| Compound | Space group | System | Theory | Remark | Result |
|---|---|---|---|---|---|
| m-HfO₂ | - | complex formed by a S substitutional on O and a Sn substitutional on Hf (S_{O}–Sn_{Hf}), charge 0, on the O site with 3 Hf at 2.04 to 2.14 Å, atom: Hf with 6 O at 2.04 to 2.28 Å and 1 S at 2.52 Å, 2.5 Å from the defect | r2SCAN ΔSCF | such values missed their lab check, which had only other elements; the frozen core may make Hf's shifts 10 to 20% too large | core-level Hf 4f binding-energy shift (relative to the perfect crystal) -0.20 eV; initial-state part of the Hf 4f shift (relative to the perfect crystal) -0.07 eV; final-state (screening) part of the Hf 4f shift (relative to the perfect crystal) -0.13 eV |
| a-HfO₂ on a-In₃GaZn₂O₈ | - | Hf atom (bonded to 6 O at 1.94 to 2.68 Å; 3.2 Å from the defect's centre; 4.7 Å into the amorphous HfO2 from the interface) at an O vacancy (charge 0; 5.5 Å into the amorphous HfO2 from the interface) in a stack | HSE06 ΔSCF | atoms' shifts narrowly missed their lab check; one small model of the interface; the frozen core made Hf's shifts 21% too large in test molecules | core-level Hf 4f binding-energy shift (relative to the mean line inside the amorphous HfO2 without the defect) -0.54 eV |
| HfO2/SiO2 on Si(001) | - | Hf atom (bonded to 5 O at 1.98 to 2.25 Å; 2.0 Å from the defect's centre; 2.7 Å into the amorphous HfO2 from the SiO2/HfO2 interface nearest the channel's upper face) at an O vacancy (charge 0; 3.5 Å into the amorphous HfO2 from the SiO2/HfO2 interface nearest the channel's upper face) in a stack | PBEsol ΔSCF on HSE06 geometries | atoms' shifts narrowly missed their lab check; one small model of the interface; a final state kept from drawing electrons into an empty level; the frozen core made Hf's shifts 21% too large in test molecules | core-level Hf 4f binding-energy shift (relative to the mean line inside the amorphous HfO2 without the defect) -0.91 eV; initial-state part of the Hf 4f shift (relative to the mean line inside the amorphous HfO2 without the defect) -0.54 eV; final-state (screening) part of the Hf 4f shift (relative to the mean line inside the amorphous HfO2 without the defect) -0.37 eV |
| monoclinic ZrO₂ | - | complex formed by a Hf substitutional on Zr and an O vacancy (Hf_{Zr}–V_{O}), charge 0, on the O site with 4 Zr at 2.15 to 2.27 Å, atom: Hf with 6 O at 2.02 to 2.24 Å, part of the defect | r2SCAN ΔSCF | such values missed their lab check, which had only other elements; the frozen core may make Hf's shifts 10 to 20% too large | core-level Hf 4f binding-energy shift (relative to Hf on Zr's site at charge 0) -0.38 eV; initial-state part of the Hf 4f shift (relative to Hf on Zr's site at charge 0) -0.11 eV; final-state (screening) part of the Hf 4f shift (relative to Hf on Zr's site at charge 0) -0.27 eV |
| orthorhombic Hf0.5Zr0.5O2(100) on amorphous SiO2 | - | Hf atom (bonded to 1 H at 1.90 Å and 7 O at 2.02 to 2.54 Å; bonded to the added H; 0.8 Å into the orthorhombic Hf0.5Zr0.5O2 from the interface) at an O vacancy with added 2 H (charge 0; 0.9 Å into the orthorhombic Hf0.5Zr0.5O2 from the interface) in a stack | PBEsol ΔSCF on HSE06 geometries | atoms' shifts narrowly missed their lab check; one small model of the interface; the alloy is an ordered stand-in; the frozen core made Hf's shifts 21% too large in test molecules | core-level Hf 4f binding-energy shift (relative to the same atom without the defect) 0.04 eV; initial-state part of the Hf 4f shift (relative to the same atom without the defect) 0.20 eV; final-state (screening) part of the Hf 4f shift (relative to the same atom without the defect) -0.16 eV |
| amorphous HfO2 on amorphous SiO2 | - | Hf atom (bonded to 6 O at 1.92 to 2.58 Å; 2.2 Å from the defect's centre; 4.7 Å into the amorphous HfO2 from the other interface) at an O vacancy (charge +2; 5.5 Å into the amorphous HfO2 from the interface) in a stack | HSE06 ΔSCF | atoms' shifts narrowly missed their lab check; one small model of the interface; the frozen core made Hf's shifts 21% too large in test molecules | core-level Hf 4f binding-energy shift (relative to the mean line inside the amorphous HfO2 without the defect) 0.24 eV |
| α-Al2O3 | R-3c | Hf on Al's site next to Hf on Al's site, charge -2, atom: Hf with 6 O at 2.02 to 2.27 Å, part of the defect | r2SCAN ΔSCF | such values missed their lab check, which had only other elements; the frozen core may make Hf's shifts 10 to 20% too large; less sure, as charge may have moved towards the hole | core-level Hf 4f binding-energy shift (relative to Hf on Al's site at charge +1) -4.64 eV; final-state (screening) part of the Hf 4f shift (relative to Hf on Al's site at charge +1) -0.85 eV |
| wurtzite AlN | P63mc | Hf on Al's site next to interstitial N, charge 0, atom: Hf with 6 N at 2.03 to 2.86 Å, part of the defect | PBEsol ΔSCF on r2SCAN geometries | such values missed their lab check, which had only other elements; the frozen core may make Hf's shifts 10 to 20% too large | core-level Hf 4f binding-energy shift (relative to Hf on Al's site at charge +1) -1.12 eV |
| HfO2/SiO2 on Si0.5Ge0.5(001) strained to Si | - | Hf atom (bonded to 6 O at 1.97 to 2.20 Å; 4.9 Å into the amorphous HfO2 from the SiO2/HfO2 interface nearest the channel's upper face) in a stack | PBEsol ΔSCF on HSE06 geometries | atoms' shifts narrowly missed their lab check; one small model of the interface; the alloy is an ordered stand-in; a final state kept from drawing electrons into an empty level; the frozen core made Hf's shifts 21% too large in test molecules | core-level Hf 4f binding-energy shift (relative to the mean line inside the amorphous HfO2) 0.05 eV; initial-state part of the Hf 4f shift (relative to the mean line inside the amorphous HfO2) 0.07 eV; final-state (screening) part of the Hf 4f shift (relative to the mean line inside the amorphous HfO2) -0.02 eV |
| Mo(110)/m-HfO₂(010)/Mo(110) MIM structure with 5.6 added oxygen atoms per nm² | - | Hf atom (bonded to 6 O at 2.03 to 2.29 Å; 2.2 Å from the defect's centre; 3.2 Å into the monoclinic HfO2(010) from the electrode's outer plane) at an O vacancy (4.3 Å into the monoclinic HfO2(010) from the electrode's outer plane) in a stack | r2SCAN ΔSCF | atoms' shifts narrowly missed their lab check; one small model of the interface; a lower structure may be missing; without the defect, a final state screened by an electron from the metal, up to 1 eV under the poorly screened one; the frozen core made Hf's shifts 21% too large in test molecules | core-level Hf 4f binding-energy shift (relative to the same atom without the defect) -0.51 eV |
| a-HfO₂ on a-InGa₃Zn₂O₈ | - | Hf atom (bonded to 5 O at 1.99 to 2.15 Å; 2.0 Å from the defect's centre; 0.6 Å into the amorphous HfO2 from the interface) at an O vacancy (charge 0; 2.0 Å into the amorphous HfO2 from the interface) in a stack | HSE06 ΔSCF | atoms' shifts narrowly missed their lab check; one small model of the interface; this charge may be bound only by the small cell; the frozen core made Hf's shifts 21% too large in test molecules | core-level Hf 4f binding-energy shift (relative to the mean line inside the amorphous HfO2 without the defect) -1.08 eV |
| HfO2 on Si(001) | - | Hf atom (bonded to 5 O at 1.96 to 2.17 Å and 1 Si at 3.08 Å; 1.9 Å from the defect's centre; 2.1 Å into the amorphous HfO2 from the interface) at an O vacancy (charge 0; 1.0 Å into the amorphous HfO2 from the interface) in a stack | HSE06 ΔSCF | atoms' shifts narrowly missed their lab check; one small model of the interface; the frozen core made Hf's shifts 21% too large in test molecules | core-level Hf 4f binding-energy shift (relative to the same atom without the defect) 0.09 eV |